Simulation summary

GFN1-xTB (tight binding) run on In4PAs3 [Pmm2], +3.6% biaxial strain in the (001) plane, other dimensions held finished: lowest ω_opt(Γ) (< 0 if imaginary) = 38.03 cm⁻¹
PBE+D3(BJ) run on WMoS2Se2 [P-6m2], -0.5% biaxial strain in the (0001) plane finished: lowest ω_opt(Γ) (< 0 if imaginary) = 32.74 cm⁻¹
PBEsol run on MgGeN2 [P3m1], at 8 GPa finished: lowest ω_opt(Γ) (< 0 if imaginary) = 147.7 cm⁻¹
GFN1-xTB (tight binding) run on 2H-WSe2 [P63/mmc], -3.6% biaxial strain in the (0001) plane, other dimensions held finished: lowest ω_opt(Γ) (< 0 if imaginary) = 29.67 cm⁻¹
EAM (force field) run on TiTa [Cmmm], -2.4% uniaxial strain along [100] finished: lowest ω_opt(Γ) (< 0 if imaginary) = 71.40 cm⁻¹
PET-MAD-S 1.6 (machine-learned potential) run on In3GaSe4 [Cmmm], on the lattice of In3GaTe4 finished: lowest ω_opt(Γ) (< 0 if imaginary) = -94.49 cm⁻¹
PET-OMat-S (machine-learned potential) run on Sn4SSe2Te [Cm] finished: lowest ω_opt(Γ) (< 0 if imaginary) = 31.67 cm⁻¹
PET-OMAD-S (machine-learned potential) run on willemite-II Si3N4 finished: lowest ω_opt(Γ) (< 0 if imaginary) = 267.4 cm⁻¹
PET-MAD-S 1.6 (machine-learned potential) run on V2SeS [P-6m2] finished: lowest ω_opt(Γ) (< 0 if imaginary) = 183.2 cm⁻¹
PBE+D3(BJ) run on 1T-TiSe2, +3% biaxial strain in the (0001) plane, other dimensions held finished: lowest ω_opt(Γ) (< 0 if imaginary) = 137.3 cm⁻¹
PET-OMat-S (machine-learned potential) run on SbB2N3 [C2/m] (remark: doubtful: it relaxed to a cell whose proportions differ from the given one's by over 8%) finished: lowest ω_opt(Γ) (< 0 if imaginary) = 64.04 cm⁻¹
PBEsol run on rhombohedral Bi [R-3m], -0.5% biaxial strain in the (0001) plane finished: lowest ω_opt(Γ) (< 0 if imaginary) = 67.81 cm⁻¹
PET-MAD-S 1.6 (machine-learned potential) run on TaNb5 [P2/m] finished: lowest ω_opt(Γ) (< 0 if imaginary) = 64.46 cm⁻¹
PET-OMat-S (machine-learned potential) run on PbSiC2 [P3m1], -1% biaxial strain in the (10-10) plane finished: lowest ω_opt(Γ) (< 0 if imaginary) = 135.2 cm⁻¹
WC run on YScN2 [P4/mmm], +5.4% shear strain between [001] and [110] finished: lowest ω_opt(Γ) (< 0 if imaginary) = -183.5 cm⁻¹
PBE+D3(BJ) run on ZrTe2 [P-3m1], +0.75% biaxial strain in the (0001) plane finished: lowest ω_opt(Γ) (< 0 if imaginary) = 100.8 cm⁻¹
SevenNet-l3i5+D3(BJ) (machine-learned potential) run on YSc5In2N8 [R3m] finished: lowest ω_opt(Γ) (< 0 if imaginary) = 62.15 cm⁻¹
PBE run on In2PSb [P-4m2] finished: lowest ω_opt(Γ) (< 0 if imaginary) = 48.00 cm⁻¹
MACE-MPA-0 (machine-learned potential) run on antifluorite Mg2Sn [Fm-3m], at 1 GPa finished: lowest ω_opt(Γ) (< 0 if imaginary) = 197.1 cm⁻¹
PBE run on Li2TaPO6 [P4/m], at 4 GPa finished: lowest ω_opt(Γ) (< 0 if imaginary) = -514.1 cm⁻¹
PBEsol+D3(BJ) run on NaTl-type LiZn [Fd-3m] finished: lowest ω_opt(Γ) (< 0 if imaginary) = 167.3 cm⁻¹
PBEsol run on C15 Au2Pb finished: lowest ω_opt(Γ) (< 0 if imaginary) = -27.27 cm⁻¹
PBEsol run on SnSiO4 [Cmmm], +2% biaxial strain in the (001) plane finished: lowest ω_opt(Γ) (< 0 if imaginary) = 146.9 cm⁻¹, mean electronic dielectric constant ε_∞ = 4.170, n_∞ (orientational average) = 2.042
PBEsol run on WMo2 [P-3m1], +3.6% biaxial strain in the (0001) plane finished: lowest ω_opt(Γ) (< 0 if imaginary) = 155.2 cm⁻¹
rev-vdW-DF2 run on Mo2SSe3, free-standing 2D crystal, +4% uniaxial strain along a shortest lattice vector finished: lowest ω_opt(Γ) (< 0 if imaginary) = 114.7 cm⁻¹
SevenNet-l3i5 (machine-learned potential) run on ZrTaN2 [P-6] finished: lowest ω_opt(Γ) (< 0 if imaginary) = 110.7 cm⁻¹
r2SCAN run on CdZnTe2 [R3m] finished: lowest ω_opt(Γ) (< 0 if imaginary) = 35.91 cm⁻¹
SevenNet-l3i5+D3(BJ) (machine-learned potential) run on Cs2AgGaCl6 [P-3m1], +1.6% uniaxial strain along [0001] finished: lowest ω_opt(Γ) (< 0 if imaginary) = 28.55 cm⁻¹
PET-OMat-S (machine-learned potential) run on LaNi2SnSi [I4mm] finished: lowest ω_opt(Γ) (< 0 if imaginary) = 26.92 cm⁻¹
PET-MAD-S 1.6+D3(BJ) (machine-learned potential) run on GaYSb2 [P3m1] finished: lowest ω_opt(Γ) (< 0 if imaginary) = -33.36 cm⁻¹
Stillinger-Weber (force field) run on Cd2ZnS2Se [I-4m2] finished: lowest ω_opt(Γ) (< 0 if imaginary) = 86.83 cm⁻¹
SevenNet-0 (machine-learned potential) run on MgCdZn2Te4 [Cm] finished: lowest ω_opt(Γ) (< 0 if imaginary) = 35.04 cm⁻¹